crystal & space group & system & functional & remark & result & observed \\
\hline
the gas-phase dissociative ionization e⁻ + SiF3(OSiH3) → SiF2(OSiH3)⁺ + F + 2 e⁻ & - & - & ωB97M-V//ωB97X-D3(BJ) & not checked against measurements & thermochemical threshold energy at 0 K 14.81 eV & - \\
reaction 3 Ir(acac)(CO)2(g) + 5/2 Si2H6(g) → Ir3Si5(s) + 3 CH3C(O)CHCCH2(g) + 3/2 CO2(g) + 9/2 CO(g) + 15/2 H2(g) + 3/2 H2O(g) & - & acac: acetylacetonate & RPBE//rev-vdW-DF2 & this method missed its lab check, putting depositions too far uphill & electronic reaction energy 2.29 eV; reaction free energy with each gas at 1 bar (200 °C) -6.42 eV; reaction free energy with each gas at 1 bar (300 °C) -8.05 eV; reaction free energy with each gas at 1 bar (400 °C) -9.67 eV & - \\
AlN(0001) with 0.75 ML NH$_2$ + 0.25 ML NH$_3$ on the surface Al atoms & - & HfI4 adsorbed, in-plane cell area 1.00 nm² & r2SCAN+rVV10 & not checked against measurements; the polar slab has an unscreened field & molecular adsorption energy (negative if bound) -1.69 eV & - \\
LiNbO3 & R3c & LiNbO3-type structure, in biaxial tension in (10-10), equal strains in the plane, free along its normal & r2SCAN meta-GGA & on a k-mesh that may miss the band edges & calculated band gap (at 0% biaxial strain) 4.00 eV; calculated band gap (at 0.8% biaxial strain) 3.99 eV; calculated band gap (at 2% biaxial strain) 3.91 eV; calculated band gap (at 4% biaxial strain) 3.85 eV; calculated band gap (at 5% biaxial strain) 3.84 eV; calculated band gap (at 6% biaxial strain) 3.85 eV & - \\
bare Mo(110) versus amorphous Si$_3$N$_4$ with surface densities of 4.3 nm⁻² NH$_2$ and 4.3 nm⁻² NH & - & initial uptake of MoCl5 after the inhibitor 3-hexyne (100 Pa; a full layer wherever it stays), precursor gas at 10 Pa & transition-state theory on r2SCAN+rVV10 (no better than guessing on published processes) & this method missed its lab check on sticking probabilities; first steps on ideal surfaces, not a film's selectivity; one patch of a glass that a learned potential made; the slab has a lower form; this approach missed its lab check on selectivity; uptake on Mo(110) is rough; uptake on Si3N4 may be too high & log10 of the uptake rate on Mo(110) over that on Si3N4 (250 °C) 0.0 & - \\
slab model of the monoclinic ZrO$_2$ (-111) surface (P21/c, free-standing, 6 cation layers) & - & bare, doped with 1 Ge for Zr per 44 Å² cell, dopants in the middle layers & PBEsol on r2SCAN+rVV10 geometries & not checked against measurements & solution energy (taking up rutile GeO2 and giving off monoclinic ZrO2) 1.013 eV per Ge; magnitude of the change on doping in the vacuum-level step 0.00 eV & - \\
the aqueous cleavage of the Si-N bond of Si(NH2)2F-NHSiH3 (a cluster model of silicon nitride) by acid hydrolysis with H3O⁺ & - & 1 further explicit water, etchant at 1 mol/L, associative path & LC-ωPBE-D3(BJ)/SMD//B3LYP-D4 & this method missed its lab check; probably overstates the barrier, as another protonated group would leave first; with so few waters the separated reactants lie too high, so the etchant seems too reactive; ωB97M-V's Si-N barriers are far below those from measured etch rates & Gibbs energy barrier at 25 °C (largest rise from the reactants or any minimum reached first) 70.3 kJ/mol; log10 of the Eyring rate per bond in s⁻¹ (25 °C, 1 mol/L of etchant) 0.5 & - \\
theta-Al$_2$O$_3$ & C2/m & complex of a F-for-O substitution and an interstitial H atom, C1-symmetric defect at the 3-fold O site, q = 0 & RPBE at r2SCAN's lattice & - & bond length H-Al (the shortest at the defect) 1.603 Å; mean distance from F to 2 Al neighbours (for the defect's F) 1.902 Å & - \\
amorphous InGaZnO_x (In/Ga/Zn molar ratio 10/1/1) & - & O atom (bonded to 3 In and 1 Zn; 3.17 Å from the defect) at an O vacancy holding two H (charge +2; as one H on metal and a hydroxyl; the missing O was bonded to 2 In, 1 Ga and 1 Zn; nearest metals In at 2.1 Å, Zn at 2.2 Å, In at 2.2 Å, Ga at 2.4 Å and Ga at 3.7 Å) & r2SCAN meta-GGA & such values missed their lab check; a learned potential made the glass; the sign means little, as η is near 1 & quadrupole coupling C_Q of ¹⁷O -1.61 MHz; field-gradient asymmetry η 0.96 & - \\
gas-phase dissociative electron attachment e⁻ + dmbd → CH3C(CH2)CCH2⁻ + CH3 & - & parent molecule: 2,3-dimethyl-1,3-butadiene & CCSD(T)//ωB97X-D3(BJ) & not checked against measurements & thermochemical threshold energy at 0 K 3.10 eV & - \\
CH$_3$F(ads) on Rh(211) & - & - & rev-vdW-DF2 & - & zero-point energy change on adsorption 0.02 eV; net Bader charge on the adsorbate -0.02 e; work function change on adsorption (one adsorbate per 1.07 nm²) -0.40 eV; highest harmonic wavenumber of the adsorbate 3058 cm-1 & - \\
short-circuited MoN(0001)/HfO$_2$(001)/MoN(0001) capacitor with a polar Pca2_1 film and Mo-terminated electrodes & - & film: 8 cation layers, single domain, electrodes: NiAs-type MoN strained to film, interfaces: abrupt, polarization reference: cubic fluorite & TASK on r2SCAN+rVV10 geometries & the same calculation in HSE06 missed its lab check; the electrode is strained by up to 5.7% & electron barrier (interface that the polarization points away from) 2.18 eV; electron barrier (interface that the polarization points toward) 2.66 eV; hole barrier (interface that the polarization points away from) 3.69 eV; hole barrier (interface that the polarization points toward) 3.20 eV & - \\
molecular O$_2$ trapped interstitially in an amorphous In/Ga/Zn oxide, In:Ga:Zn = 3:2:1 & - & void-adjacent site where it sits as triplet O$_2$ in charge state 0, neither O bonded to a metal & DD-PBE0 & a learned potential made the glass; not checked against measurements, and a related check on crystals missed; one site in one model & transition level below conduction band (0/-1) 0.15 eV & - \\
complex of TaHF$_4$ with SiH$_3$SiH$_2$F formed when TaF$_5$ and Si$_2$H$_6$ exchange ligands in the gas phase & - & singlet state & ωB97X-D3(BJ) & - & entropy at 298 K and 1 bar relative to the separated reactants -141.8 J/(mol K); total Hirshfeld charge on the first reactant's atoms -0.12 e & - \\
the gas-phase dissociation YCl2(OEt) → YCl(OEt) + Cl & - & - & PBE0-D3(BJ)//ωB97X-D3(BJ) & not checked against measurements & bond dissociation energy at 0 K 5.21 eV & - \\
Ni$_2$Si & Pnma & randomly distributed Ni_Si substitutional defects, defect-to-lattice-site ratio 6.2:100, corresponding to 19% of the silicon positions & DFT (PBEsol) & - & root-mean-square displacement of the atoms from their lattice sites 0.16 Å; largest principal strain against the perfect crystal at equal volume (in any cell, uncertain by up to 2 points) 1.9 % & - \\
NiSi & Pnma & (001) surface, outer planes as cut: Si/Si/Ni/Ni at depths of 0.0/0.9/1.5/2.2 Å, axes: 5.2 × 3.4 × 5.6 Å & RPBE//rev-vdW-DF2 & not checked against measurements & work function 4.74 eV & NiSi (Pnma): work function 4.84 eV (approximate value) \\
amorphous SiO$_2$ with a surface OH density of 4.1 nm⁻² & - & band of the antisymmetric Si-O stretch of O bonded to two Si (the higher in wavenumber of 2 such; one mode per cell) at the reacting site after the step O-H* + O-SiH3* → (O)2SiH2* + H2 (earlier: SiH3(NiPr2) binds at O-H and loses NiPr2 as HNiPr2), 1.5 nm² per periodic cell & DFT (PBEsol) & not checked against measurements; one small patch, and a learned potential made the glass; the product may have lower forms; rough, from few k-points & infrared intensity (per cell, summed over both in-plane directions) 550 km/mol & - \\
gaseous GaCl3(C2H4) & - & name: trichloro(ethylene)gallium & ωB97M-V without VV10//ωB97X-D3(BJ) & - & dipole moment 3.99 D & - \\
a-HfO$_2$ (6.7 OH/nm²) & - & (cyclopentadienyl)trimethoxohafnium adsorbed, in-plane cell area 1.19 nm² & rev-vdW-DF2//r2SCAN+rVV10 & not checked against measurements; one patch of a glass that a learned potential made & molecular adsorption energy (negative if bound) -2.28 eV & - \\
amorphous InGaZnO_x (In/Ga/Zn molar ratio 1/1/4) & - & O atom (bonded to 1 In, 1 Ga and 2 Zn; 3.03 Å from the defect) at an O vacancy (charge +2; the missing O was bonded to 1 Ga and 3 Zn; nearest metals Zn at 2.2 Å, Zn at 2.4 Å, Ga at 2.4 Å, Zn at 2.6 Å and Ga at 3.1 Å) & HSE06 on r2SCAN geometries & such values missed their lab check; a learned potential made the glass & quadrupole coupling C_Q of ¹⁷O -1.28 MHz & - \\
Cu(111) clean surface & - & reaction SiMe3(NMe2) → SiMe3* + NMe2* (dissociative adsorption), in-plane supercell area 0.88 nm² & rev-vdW-DF2//r2SCAN+rVV10 & not checked against measurements & adsorption energy before reaction (negative if bound) -0.66 eV; reaction energy (from the separated reactants to the product) -0.04 eV & - \\
CoSi & P213 & F on Si's site & r2SCAN meta-GGA & it's magnetic in only some functionals & relaxation volume (216-site supercell) 5.3 Å³; distance from the defect atom to the nearest Co atom 2.07 Å; displacement of the F defect atom from the center of its site 0.35 Å; Bader charge of the F defect atom -0.74 e; local magnetic moment of the F defect atom along the cell's 0.14 μB & - \\
P42/nmc tetragonal ZrO$_2$, Sr on 3.12% of cation sites, compensating O vacancies on 1.56% of O sites & - & relaxed lattice parameters and positions (zero stress), one Zr$_{31}$SrO$_{63}$ SQS, no configurational averaging & r2SCAN+rVV10 & - & mean Bader charge of Sr 1.59 e; mean Bader charge of Zr 2.69 e; mean Bader charge of O -1.35 e & - \\